Simulation summary

compound  symmetry  case  theory  remark  relative change in the (0001) interplanar spacing [%]
InAl4P4Sb  R3m  +2% biaxial strain in the (0001) plane  HSE06  -  -0.991
TiCuB  P-3m1  +1.5% biaxial strain in the (0001) plane  r²SCAN  -  -1.182
rhombohedral V8Ga4BC3  #160  +0.8% biaxial strain in the (0001) plane  r²SCAN  -  -0.536
rhombohedral Ir2Co5  #166  +0.75% biaxial strain in the (0001) plane  PBEsol  -  -0.418
Sn3HfS3Se5  P3m1  -2% biaxial strain in the (0001) plane  r²SCAN+rVV10  -  1.391
rhombohedral Ba3NiO4  #167  +0.5% biaxial strain in the (0001) plane  PBEsol  -  -0.453
trigonal Zr2TiS2Se4  #156  -2% biaxial strain in the (0001) plane  r²SCAN+D3(BJ)  -  0.941
rhombohedral Ga5Al2P3Sb4  #160  +2% biaxial strain in the (0001) plane  r²SCAN  -  -0.883
hexagonal Sc3RuCoGa4  #174  -0.8% biaxial strain in the (0001) plane  r²SCAN  -  0.946
rhombohedral TaV2MoO6  #146  -0.8% biaxial strain in the (0001) plane  r²SCAN  doubtful  1.052
trigonal GaBiSe2Te  #156  +0.8% biaxial strain in the (0001) plane  r²SCAN+D3(BJ)  -  -0.594
rhombohedral Sn3Ge12Si  #160  +1.6% biaxial strain in the (0001) plane  r²SCAN  -  -0.654
trigonal Cr4ZrSe8  #164  +0.75% biaxial strain in the (0001) plane  PBEsol  -  -0.577
trigonal Ge3Sn8C  #156  -3% biaxial strain in the (0001) plane  r²SCAN  -  1.599
trigonal NbSnS2Se2  #164  +1% biaxial strain in the (0001) plane  r²SCAN+D3(BJ)  -  -0.698
rhombohedral Sc2SeTe2  #166  +2.4% biaxial strain in the (0001) plane  r²SCAN+rVV10  -  -1.327
hexagonal NbNi2  #194  -3% biaxial strain in the (0001) plane  r²SCAN  -  2.344
LaFCl2  P63/mmc  +1.6% biaxial strain in the (0001) plane  HSE06+D3  -  -1.113
hexagonal TlGaSeTe  #187  -1.5% biaxial strain in the (0001) plane  r²SCAN+D3(BJ)  -  1.088
rhombohedral Nb4WSe10  #160  -1.5% biaxial strain in the (0001) plane  r²SCAN+rVV10  -  0.686
dhcp Al  P63/mmc  +2.25% biaxial strain in the (0001) plane  r²SCAN  -  -1.568
hcp Cu  -  +4.5% biaxial strain in the (0001) plane  r²SCAN  -  -3.179
rhombohedral PbHfS3  #161  -2.4% biaxial strain in the (0001) plane  HSE06  -  2.841
trigonal W2Re2S5Te3  #156  +1% biaxial strain in the (0001) plane  r²SCAN+D3(BJ)  -  -0.541
rhombohedral Bi2TeI  #166  -1.6% biaxial strain in the (0001) plane  r²SCAN+D3(BJ)  -  2.000
ScGeSbSe4  R3m  -0.8% biaxial strain in the (0001) plane  r²SCAN+rVV10  -  0.867
Ti3NiS6  R-3  +1.6% biaxial strain in the (0001) plane  r²SCAN  -  -0.883
trigonal CrMoCN  #156  +1% biaxial strain in the (0001) plane  PBEsol  -  -0.460
rhombohedral Zn3InAlSe6  #146  +3% biaxial strain in the (0001) plane  HSE06  -  -1.399
NbP6O12  R-3  +1.2% biaxial strain in the (0001) plane  r²SCAN+D3(BJ)  -  -0.052
hexagonal Ta2NbN3  #174  +1.5% biaxial strain in the (0001) plane  r²SCAN  -  -0.709
rhombohedral TiWCSi  #160  +1.2% biaxial strain in the (0001) plane  r²SCAN  -  -1.320